compound & system & theory & remark & result \\
\hline
a-AlN & reaction Al-N + CH3OH → Al-OCH3 + H-N of one molecule with one Al-N bond, at one 1.83 Å Al–N bond chosen for a low-energy product, with the attacked Al bonded to 4 N and the leaving N bonded to 3 Al at 116° and 136° to the bond, in the product & r²SCAN+rVV10 & a learned potential made the glass; other bonds change too; the molecule falls apart with no barrier & net charge on the attacked Al by Bader partitioning 2.42 e; AIM charge on the departing nitrogen atom -1.97 e; Bader effective charge of the O atom originating from the molecule -1.47 e; q_Bader(transferred H) 0.31 e \\
a-LaAlO3 & reaction Al-O + NH3 → Al-NH2 + H-O of one molecule with one Al-O bond, at one 1.78 Å bond picked for a low transition state, with the attacked Al bonded to 4 O, and the leaving O to 2 Al and 2 La at angles of 99°, 109° and 136° to the bond, before the molecule comes & r²SCAN+rVV10 & a learned potential made the glass & net charge on the attacked Al by Bader partitioning 2.46 e; AIM charge on the departing oxygen atom -1.62 e \\
a-Al3O3N & reaction Al-N + H2 → Al-H + H-N of one molecule with one Al-N bond, at one 1.89 Å bond picked as typical, with the attacked Al bonded to 1 O and 3 N, and the leaving N to 4 Al at angles of 82°, 88° and 114° to the bond, at the transition state & r²SCAN+rVV10 & a learned potential made the glass; other bonds change too; the attacked bond doesn't fully break & net charge on the attacked Al by Bader partitioning 2.42 e; AIM charge on the departing nitrogen atom -2.17 e; net Bader charge on the reacting molecule's attacking H -0.64 e; q_Bader(transferred H) 0.36 e \\